Simulation summary

MnAl (Pm$\bar{3}$m), +1.6% biaxial strain in the (110) plane, other dimensions held / LDA / density of states within about 0.2 eV of the Fermi level 1.097 states/eV per atom / mean Fermi velocity 2.587 10⁵ m/s / spin polarisation near the Fermi level -82.67 % / largest spin moment on one atom 1.792 μB / energy relative to the unstrained cell 7.696 meV/atom / mean in-plane stress, positive in tension 6.162 GPa [measured: unstrained MnAl (τ, P4/mmm): ordered moment = 1.94 μB (for Mn)]
Hg$_{4}$S$_{2}$SeTe (I$\bar{4}$2m) / MACE-MPA-0 (machine-learned potential) / elastic constant C44 16.35 GPa / Poisson's ratio (Hill average) 0.360 / longitudinal speed of sound in a polycrystal 2.811 km/s / transverse speed of sound in a polycrystal 1.313 km/s / elastic Debye temperature 140.8 K
Br2 Cl2 Cs2 Pt1 (Pmm2) / HISS / electron effective mass 0.89 m_e
MgCaZn$_{3}$O$_{5}$ (Imm2) / DD-r2SCANH / computed smallest direct gap 4.322 eV
GdYIr$_{3}$Ga (R3m), at 4 GPa / PET-OMat-S (machine-learned potential) / volume 18 Å³/atom
NbSn$_{3}$S$_{8}$ (P$\bar{3}$m1), at 2 GPa / TPSS / density of states within about 0.4 eV of the Fermi level 0.295 states/eV per atom
Zr$_{6}$PtSb$_{2}$ (P$\bar{6}$2m) / r2SCAN / volume 22 Å³/atom
Rb$_{2}$AcYS$_{4}$ (P2/m) / r2SCAN (remark: without LO-TO splitting) / highest zone-center phonon 265 cm-1
Cd$_{2}$OS (P3m1) / LDA (remark: without LO-TO splitting) / highest zone-center phonon 424 cm-1
ordered Sn$_{0.6}$Ge$_{0.1}$Si$_{0.3}$ (R3m) / PBEsol / lattice constant a 4.315 Å / lattice constant c 53.47 Å / density 5.022 g/cm³ / mean distance to the nearest neighbour 2.603 Å
MgY$_{2}$HfO$_{6}$ (R$\bar{3}$) / LDA / elastic Debye temperature 481.6 K
CuInSiS$_{4}$ (I$\bar{4}$) / PBEsol / elastic constant C33 64.03 GPa / elastic constant C44 35.11 GPa / Poisson's ratio (Hill average) 0.284 / longitudinal speed of sound in a polycrystal 4.494 km/s / transverse speed of sound in a polycrystal 2.468 km/s / elastic Debye temperature 296.1 K